Calculated properties

We ran PET-OMAD-S (machine-learned potential) on Cu6GaSn (Pmm2, #25) (-0.8% equibiaxial strain in (001)) and found that its volume is 13 Å³/atom.
We ran r²SCAN on sarcopside-type Ni3P2O8 (P21/c, #14) (remark: doubtful) and found that its mean electron mass is 2.93 m_e.
When Ru6GeAs (R-3m, #166) is calculated with PBEsol, the energy of formation is 0.2 eV/atom.
We ran PBE+U on NaLi2MnF6 (P21/c, #14) and found that its net moment is 0.4 μB/atom.
We ran LDA on MnCrTi2 (Fm-3m, #225) and found that its volume is 13 Å³/atom.
When Sn3GeTe8 (P2/m) is calculated with LDA+SOC, the density of states within about 0.4 eV of the Fermi level is 0.555 states/eV per atom.
When CrNbS4 (Cmmm, #65) (uniaxially strained by +2% along [001]) is calculated with LDA, the net moment is 0.4 μB/atom.
We ran LDA on MoPb2 (P6222, #180) and found that its volume is 21 Å³/atom.
When Sc3AlO6 (R3, #146) (lattice parameters set to In3AlO6 values) is calculated with LDA, the theoretical smallest direct gap is 4.139 eV.
We ran PBE on Ti8C5 (R-3m, #166) (+1.5% equibiaxial strain in (0001)) and found that its density of states within about 0.4 eV of the Fermi level is 0.498 states/eV per atom.
When NaLiNb2O6 (R3) (at 8 GPa) is calculated with HSE06@PBE, the theoretical smallest direct gap is 5.248 eV.
We ran PBEsol on TiMoSeS (P3m1, #156) (+1.5% uniaxial deformation along [11-20], cell otherwise fixed) and found that its density of states within about 0.2 eV of the Fermi level is 0.721 states/eV per atom, its mean Fermi velocity is 3.690 10⁵ m/s, its energy relative to the unstrained cell is 2.328 meV/atom and its uniaxial stress, positive in tension is 3.437 GPa.
When ScTaPt2Ga2 (Pmc21, #26) is calculated with PBEsol, the volume is 16 Å³/atom.
We ran PET-MAD-S 1.6 (machine-learned potential) on ZrHfTi2Si4 (Pmmm, #47) and found that its volume is 16 Å³/atom.
We ran LDA on BaPd2As2 (C2/m, #12) and found that its energy of formation is -0.8 eV/atom.
When Sc2Fe5CoB2 (P4/mbm, #127) is calculated with PBE, the theoretical gap between filled and empty bands at the mesh's k-points, which can be wider than the band gap (0 if under 0.1 eV) is 0.00 eV.